At the optB86b-vdW level, monolayer InS isostructural with GaSe, on a monolayer of polar In2S3 isostructural with α-In2Se3 (GaSe-type InS on the polar layer's sixfold side, polar-layer dipole pointing away from it, 1×1 on 1×1, polar layer strained to fit) (remark: not checked against measurements; this method probably binds layers somewhat too strongly) shows a layer-layer binding energy of 19.74 meV Å⁻².